{"formula": "hexagonal GeO₂", "case": "N_O–Hᵢ center, charge +1, C1 symmetry, local vibrational mode: the highest of 3, mainly a stretch of N-H", "xc": "DFT (r2SCAN)", "remark": "the neighbours' giving way would lower it by roughly 1%", "anharmonic fundamental wavenumber (along this mode alone) [cm-1]": 3076, "anharmonic first-overtone wavenumber [cm-1]": 5966, "anharmonic fundamental wavenumber (with D in place of H) [cm-1]": 2285, "anharmonic H/D wavenumber ratio": 1.346, "anharmonic change of the wavenumber (from the harmonic one) [%]": -5.4}